Compound  Space group  Theory  Result
Si2CGe  P6_3mc, #186  LDA (VWN)  electronic density of states near the Fermi level (within about 0.2 eV) 0.175 states/eV per atom
CaLa2Zn  P4mm, #99  SCAN  electronic density of states near the Fermi level (within about 0.2 eV) 1.157 states/eV per atom; mean Fermi speed 2.830 10⁵ m/s